First-principles data

chalcopyrite CuInS2 (space group I-42d), Ag substituting for In, 1 in 8
functional: SOGGA11
remark: doubtful: it includes the strain energy of another functional's geometry
energy of substitution: 1.5 eV